First-principles data

When F$_6$HfMg in C2/m (cell parameters taken from MgTiF$_6$) is calculated with AK13, the mean electronic relative permittivity is 1.935 and the long-wavelength refractive index (mean over directions) is 1.391.
When BeSe$_2$Zn in Pna2$_1$ is calculated with r2SCAN+D3(BJ), the mean electronic relative permittivity is 5.961 and the long-wavelength refractive index (mean over directions) is 2.442.
When AgCdNaS$_4$Si in I$\bar{4}$ is calculated with AK13, the mean electronic relative permittivity is 4.160, the long-wavelength refractive index (mean over directions) is 2.040 and the birefringence (extraordinary less ordinary index) is -0.036.
We ran r2SCAN+D3(BJ)-ATM on alpha-trisilicon tetranitride (shear strain of +2.25% between the [0001] and [11$\bar{2}$0] directions) and found that its mean electronic relative permittivity is 4.019 and its long-wavelength refractive index (mean over directions) is 2.005. When unstrained Si3N4 (amorphous) is measured, the electronic permittivity is 3.8. When unstrained Si3N4 (α, P31c) is measured, the refractive index is 2.1 (single crystal).
We ran DFT-PBEsol on barium nickel trioxide in P6$_3$mc (remark: doubtful) and found that its mean electronic relative permittivity is 6.471 and its long-wavelength refractive index (mean over directions) is 2.544.
We ran DFT-PBEsol on CdSSe$_2$Zn$_2$ in Cm (+2% axial strain in the [100] direction) (remark: doubtful) and found that its mean electronic relative permittivity is 7.228 and its long-wavelength refractive index (mean over directions) is 2.688.
When HgMgSe$_2$Te$_2$Zn$_2$ in C2 is calculated with r2SCAN+D4, the mean electronic relative permittivity is 7.255 and the long-wavelength refractive index (mean over directions) is 2.693.
We ran DFT-r2SCAN on AlLaSe$_2$ in P2$_1$/m and found that its mean electronic relative permittivity is 11.67 and its long-wavelength refractive index (mean over directions) is 3.416.
We ran DFT-PBEsol on Na$_2$Rb$_2$Se$_4$Ti in C222 and found that its mean electronic relative permittivity is 3.797 and its long-wavelength refractive index (mean over directions) is 1.948.
When KNaSb$_2$Zn$_2$ in P$\bar{3}$m1 is calculated with SOGGA (remark: doubtful), the mean electronic relative permittivity is 14.02 and the long-wavelength refractive index (mean over directions) is 3.745.
We ran HLE16 on lithium platinate in C2/m and found that its mean electronic relative permittivity is 5.250 and its long-wavelength refractive index (mean over directions) is 2.291.
We ran DFT-r2SCAN on Al$_4$S$_2$Se$_3$Te in P1 and found that its mean electronic relative permittivity is 5.212 and its long-wavelength refractive index (mean over directions) is 2.283.
We ran DFT-PBEsol on AsBa$_4$K$_4$P$_3$ in P$\bar{4}$3m (remark: doubtful) and found that its mean electronic relative permittivity is 6.221 and its long-wavelength refractive index (mean over directions) is 2.494.
When ScAgS2 in R-3m is calculated with r2SCAN+D3(BJ), the mean electronic relative permittivity is 6.412, the long-wavelength refractive index (mean over directions) is 2.532 and the birefringence (extraordinary less ordinary index) is 0.144.
We ran DFT-r2SCAN on CsH$_2$KO$_2$ in P1 and found that its mean electronic relative permittivity is 2.530 and its long-wavelength refractive index (mean over directions) is 1.590.
When YAgO2 in P63/mmc (at 12 GPa) is calculated with DFT-PBEsol, the mean electronic relative permittivity is 5.404 and the long-wavelength refractive index (mean over directions) is 2.325.
We ran r2SCAN+D3(BJ) on BaS3 in Aea2 and found that its mean electronic relative permittivity is 4.529 and its long-wavelength refractive index (mean over directions) is 2.128.
When Ba$_5$P$_4$ in Cmce is calculated with DFT-r2SCAN, the mean electronic relative permittivity is 8.182 and the long-wavelength refractive index (mean over directions) is 2.860.
When Br$_6$NaPbTl in P312 is calculated with DFT-PBEsol, the mean electronic relative permittivity is 4.396 and the long-wavelength refractive index (mean over directions) is 2.097.
When F$_6$SrZn$_2$ in P$\bar{3}$1m (+2% axial strain in the [1$\bar{1}$00] direction) is calculated with r2SCAN+D3(BJ)-ATM, the mean electronic relative permittivity is 2.183 and the long-wavelength refractive index (mean over directions) is 1.478.
When Cs2PbF2At2 in I4/mmm (at 1.5 GPa) is calculated with AK13, the mean electronic relative permittivity is 3.641, the long-wavelength refractive index (mean over directions) is 1.908 and the birefringence (extraordinary less ordinary index) is 0.355.
We ran r2SCAN+D3(BJ)-ATM on GeO$_4$Si in Pnc2 and found that its mean electronic relative permittivity is 3.669 and its long-wavelength refractive index (mean over directions) is 1.915.
We ran DFT-PBEsol on AlInO$_7$Si$_2$ in C2 and found that its mean electronic relative permittivity is 3.384 and its long-wavelength refractive index (mean over directions) is 1.839.
When wurtz-stannite Cu$_2$MgSe$_4$Si (-2.4% axial strain in the [010] direction) is calculated with DFT-PBEsol (remark: doubtful), the mean electronic relative permittivity is 8.402 and the long-wavelength refractive index (mean over directions) is 2.899.